Rb2MnS2 (Ibam) was studied in GGA-PBE, where its calculated widest gap near the Fermi level equals 1.098 eV and its calculated gap between filled and empty levels equals 1.098 eV.
Within PBEsol+D3(BJ), the (112̄0) facet of InBPAs (P3m1) (5.6 Å thick film) is found to have a work function of 4.96 eV.
The (11-20) surface of TaNbSi (P3m1) (8.4 Å film) was studied in GGA-PBE, where its surface energy equals 2.08 J/m2.
The (11-20) surface of PbMgSe2 (R-3m) (4.1 Å film) was studied in HSE06@PBE, where its calculated band gap equals 3.01 eV.
Within GGA-PBEsol, In₂GaAlO₆ (P6̄m2) is found to have a calculated widest gap near the Fermi level of 1.847 eV and a calculated gap between filled and empty levels of 1.847 eV.
Neutral Cu in an interstitial position (Cuᵢ) in Li₁₆Nb₂N₈O (R3̄) (relative to the pure elements, supercell of 27 atoms) was studied in revTPSS (remark: doubtful: it includes the strain energy of another functional's geometry), where its defect formation energy equals 4.02 eV.
Within GGA-PBEsol, the (110) facet of MnAu₄ (I4/m) (4.6 Å thick film) (remark: doubtful: the result may have an error that comes from the set-up or the analysis) is found to have a largest spin moment on one atom of 3.935 μB.
Within GGA-PBE, the (100) facet of Ga₃N₂As (I4̄m2) (5.3 Å thick film) is found to have a calculated band gap of 0.00 eV.
Within PBE+D3(BJ), a neutral Ga vacancy (V_Ga) in In₃GaN₄ (P3m1) (cell size N_atoms = 32) is found to have a net spin moment of the cell of 3 μB and a largest spin moment on one atom of 0.781 μB.
The (001) facet of Pb₃S₂Se (Immm) (19.0 Å thick film) was studied in GGA-PBEsol, where its surface energy equals 0.49 J/m2.
Within GGA-PBE, the (010) surface of In3AsSb2 (Imm2) (20.7 Å film) is found to have an electron affinity of 4.50 eV.
Within RPBE, the (112̄0) facet of MgCd₂Te₃ (P3m1) (7.0 Å thick film) is found to have an ionization energy of 5.34 eV.
Substitutional Te on the Se site (Te_Se) in Rb₅CuSe₃ (P31m) (1 out of 9) was studied in GGA-PBEsol (remark: doubtful: it includes the strain energy of another functional's geometry), where its substitution energy equals 0.28 eV.
Hf₄Si₃GeO₁₆ (P4̄3m) was studied in MACE-MPA-0+D3(BJ) (machine-learned potential), where its volume equals 23.8 Å³/atom.
The (101) facet of InTe (I4/mcm) (8.1 Å thick film) was studied in GGA-PBEsol, where its ionization energy equals 4.28 eV.
The (110) facet of NiCuAl (I4mm) (10.3 Å thick film) was studied in GGA-PBEsol, where its density of states within about 0.2 eV of the Fermi level equals 0.508 states/eV per atom.
Within GGA-PBEsol, a neutral C vacancy (V_C) in TiNbAlC (P6̄m2) (relative to the pure elements, supercell of 32 atoms) is found to have a defect formation energy of 3.24 eV.
The (112̄0) facet of BeSnAs₂ (R3m) (8.0 Å thick film) was studied in HSE, where its calculated smallest direct gap equals 1.055 eV.
A neutral Al vacancy (V_Al) (site 3 of 3) in YGa₂Al₃N₆ (Cm) (relative to the pure elements, supercell of 36 atoms) was studied in DFT-LDA (remark: doubtful: it includes the strain energy of another functional's geometry), where its defect formation energy equals 9.18 eV.
A neutral C vacancy in Zr4CN3 (R-3m) (32-atom cell, from the pure elements) was studied in GGA-PBEsol (remark: doubtful: it includes the strain energy of another functional's geometry), where its defect formation energy equals 1.70 eV.
InGaAl₂O₆ (R3) was studied in HSE06@PBE, where its calculated widest gap near the Fermi level equals 4.947 eV and its calculated gap between filled and empty levels equals 4.947 eV.
Within PET-OMat-S (machine-learned potential), the (112̄0) facet of CuAgBr₂ (R3m) (4.1 Å thick film) is found to have a surface energy of 0.06 J/m2.
Within GGA-PBEsol, the (112̄0) facet of Ga₃AsSb₂ (P3m1) (6.3 Å thick film) is found to have a work function of 4.74 eV.
Within r²SCAN, Ta₂Nb₃TiC₆ (Pm) is found to have a density of states within about 0.4 eV of the Fermi level of 0.325 states/eV per atom.